Computed values

r²SCAN gives vanadium (V, which isn't a vacancy) on Hf's site in monoclinic HfO2 (space group P21/c) (net spin 1 μB at charge 0 and 2 μB at charge -1) a mass-weighted displacement ΔQ between charge states 0 and -1 of 1.91 amu^½ Å and a largest atom displacement on changing charge state, 0/-1 of 0.12 Å.

r²SCAN gives substitutional germanium on the nitrogen site (Ge(N)) in beta-Si3N4 (space group P63/m) (3-fold Si-coordinated N site, mean distance 1.74 Å, total magnetic moment 1 μB for q = -2 and 0 μB for q = -3) (remark: it has rearranged away from the named sites; one charge is never the lowest (negative U)) a mass-weighted displacement ΔQ between charge states -2 and -3 of 2.03 amu^½ Å and a largest atom displacement on changing charge state, -2/-3 of 0.18 Å.

HISS gives beryllium on a lattice site (Be(Si)) in diamond cubic Si (total magnetic moment 0 μB for q = 0 and 1 μB for q = -1) (remark: the spin is unsure) a mass-weighted displacement ΔQ between charge states 0 and -1 of 1.55 amu^½ Å and a largest atom displacement on changing charge state, 0/-1 of 0.23 Å.

r²SCAN gives substitutional calcium on the silicon site (Ca(Si)) in 4H-SiC (k configuration on the Si sublattice, M(q = -1) = 1 μ_B, M(q = -2) = 0 μ_B) a mass-weighted displacement ΔQ between charge states -1 and -2 of 1.07 amu^½ Å and a largest atom displacement on changing charge state, -1/-2 of 0.10 Å.

HISS gives a vacancy of O in α-quartz SiO2 (space group P3221) (net spin 1 μB at charge +1 and 0 μB at charge 0, in a metastable form at charge 0) (remark: one charge is never the lowest (negative U)) a mass-weighted displacement ΔQ between charge states +1 and 0 of 2.38 amu^½ Å and a largest atom displacement on changing charge state, +1/0 of 0.34 Å.

HSE predicts that B on Ga's site next to a vacancy of Ga in wurtzite GaN (space group P63mc) (net spin 1 μB at charge -2 and 0 μB at charge -3) has a mass-weighted displacement ΔQ between charge states -2 and -3 of 1.55 amu^½ Å and a largest atom displacement on changing charge state, -2/-3 of 0.11 Å.